{"compound": "OH-terminated amorphous SiO2 (4.1 OH nm⁻²)", "system": "reaction O-H* + SiMe3(NMe2) → O-SiMe3* + HNMe2 (SiMe3(NMe2) = (dimethylamino)trimethylsilane), A = 1.45 nm² per cell", "method": "ωB97M-V//r2SCAN+rVV10", "remark": "r2SCAN+rVV10 missed its lab check on barriers; one patch of a glass that a learned potential made; the saddle may be that of another motion; the slab has a lower form", "E_a from the adsorbed state [eV]": 0.51, "transition-state level, with the zero of energy at the separated reactants [eV]": -0.55}
{"compound": "otherwise H-covered Si(001)-2×1", "system": "reaction SiH4(g) → SiH3* + H* (dissociative adsorption) at the two atoms of one dimer (bare Ge and bare Ge), 2.36 nm² cell", "method": "HSE06-D3(BJ)//r2SCAN+rVV10", "remark": "r2SCAN+rVV10 missed its lab check on barriers", "activation barrier from the adsorbed state [eV]": 0.54, "ΔE‡ measured from the infinitely separated reactants [eV]": 0.14, "reverse reaction barrier [eV]": 2.06, "overall energy barrier (largest rise from any state to a later one) [eV]": 0.54}
{"compound": "H-passivated GaN(0001)", "system": "reaction GaH(g) + H* → GaH2* (insertion in a surface bond) at a surface Ga atom, 75% H coverage of the top-layer atoms, lateral cell area 1.05 nm²", "method": "RPBE//r2SCAN+rVV10", "remark": "not checked against measurements", "activation barrier from the adsorbed state [eV]": 1.58, "ΔE‡ measured from the infinitely separated reactants [eV]": -0.32, "reverse reaction barrier [eV]": 1.31}
{"compound": "TiN(111) with θ(O) = 1 at the next N sites and θ(H) = 1/3 on top of the O", "system": "reaction O-H* + MoO2Br2 → O-MoO2Br* + HBr, A = 0.93 nm² per cell", "method": "rev-vdW-DF2//r2SCAN+rVV10", "remark": "r2SCAN+rVV10 missed its lab check on barriers; crowded by its periodic images; the adsorbed molecule is an ion; the path was followed in a higher electronic state", "E_a from the adsorbed state [eV]": 0.91}
{"compound": "a-Si3N4 with 4.3 NH2/nm² and 4.3 NH/nm²", "system": "reaction Ru(tmm)(CO)3 → RuC7H6O3(NH2)* (in which the surface's Si-N bond parts, with what it took from the surface in brackets; Ru(tmm)(CO)3 = tricarbonyl(trimethylenemethane)ruthenium), A = 1.16 nm² per cell", "method": "HSE06-D3(BJ)//r2SCAN+rVV10", "remark": "r2SCAN+rVV10 missed its lab check on barriers; its edge-sharing tetrahedra may be unusually reactive; one patch of a glass that a learned potential made; the slab has a lower form", "E_a from the adsorbed state [eV]": 1.62, "transition-state level, with the zero of energy at the separated reactants [eV]": 0.86}
{"compound": "a-Ta2O5 (4.7 OH/nm²) bearing O-MoF5* from O-H* + MoF6 → O-MoF5* + HF", "system": "reaction MoF5* + H2 → MoHF4* + HF, A = 1.27 nm² per cell", "method": "HSE06-D3(BJ)//r2SCAN+rVV10", "remark": "not checked against measurements; a lower path may exist; one patch of a glass that a learned potential made; the precursor's own reaction is doubtful; the slab has a lower form", "E_a from the adsorbed state [eV]": 1.46, "transition-state level, with the zero of energy at the separated reactants [eV]": 1.36}
{"compound": "Si(111), with one F on each top Si atom", "system": "etch step (*Si)3Si• + HCl(g) → (*Si)3SiCl + H(g) (the dangling bond taking Cl from HCl), 1.15 nm² cell", "method": "HSE06-D3(BJ)//r2SCAN+rVV10", "remark": "this method missed its lab check on barriers; semilocal DFT tends to lower or remove radicals' barriers", "intrinsic activation energy (relative to the adsorbed reactant) [eV]": 0.95, "relative energy of the transition state, with the separated reactants as zero [eV]": 0.68, "transition-state energy relative to the adsorbed products [eV]": 0.34}
{"compound": "Cu2O(100) surface bearing 5.6 bridging OH groups per nm², representing the native oxide of copper", "system": "reaction RuCp2 → Ru(C5H5)* + C5H5* (RuCp2 = bis(cyclopentadienyl)ruthenium), A = 1.43 nm² per cell", "method": "optB88-vdW//r2SCAN+rVV10", "remark": "r2SCAN+rVV10 missed its lab check on barriers", "E_a from the adsorbed state [eV]": 2.62, "transition-state level, with the zero of energy at the separated reactants [eV]": 1.76}
{"compound": "clean (110) surface of InAs", "system": "reaction Ga (adatom) + In (top layer) → Ga (top layer) + In (adatom) (an adatom's exchange into the top layer), A = 1.57 nm² per surface cell", "method": "rev-vdW-DF2//r2SCAN+rVV10", "remark": "not checked against measurements", "barrier height [eV]": 0.86, "reverse reaction barrier [eV]": 1.18}
{"compound": "Ru(0001), with a quarter layer of O in hcp hollows (2×2)", "system": "reaction Ti(NMe2)4 → Ti(NMe2)3* + NMe2* (dissociative adsorption), 1.01 nm² cell", "method": "r2SCAN+rVV10", "remark": "this method missed its lab check on barriers; a higher saddle may lie on the way; crowded by its periodic images; other bonds change too; the saddle covers only a later part of the step", "forward barrier from the beginning of the reaction path [eV]": 0.09, "ΔE‡ measured from the infinitely separated reactants [eV]": -2.46, "reverse reaction barrier [eV]": 0.16, "overall energy barrier (largest rise from any state to a later one) [eV]": 0.09}
{"compound": "amorphous SiO2 with one OH group per six Si atoms (Si36O75H6 model)", "system": "reaction Si-OH + H2 → Si-H + H2O of one molecule with one Si-OH bond, at the bond with the lowest TS energy found", "method": "r2SCAN on r2SCAN+rVV10 geometries", "remark": "barely checked against measurements; the glass is a bond-switching model; probably about 0.2 eV too low, to judge by coupled cluster on molecules", "activation energy relative to the molecule's lowest-energy state next to the bond [eV]": 2.16}
{"compound": "ZrO2(-111) (monoclinic phase, bare surface)", "system": "etch step SF6(g) → F (on 1 Zr) + F (on 2 Zr) + SF4 (on 1 Zr), where the SF4 is held only through its F, with no bond from its S to the surface (SF6 breaking its S-F bond), surface area of 1.33 nm² per cell", "method": "HSE06-D3(BJ)//r2SCAN+rVV10", "remark": "not checked against measurements; its electronic state is in doubt; the path was followed in a higher electronic state", "intrinsic activation energy (relative to the adsorbed reactant) [eV]": 2.58, "relative energy of the transition state, with the separated reactants as zero [eV]": 2.19, "E_a,rev [eV]": 2.03, "overall barrier (largest rise from any state to a later one) [eV]": 2.58}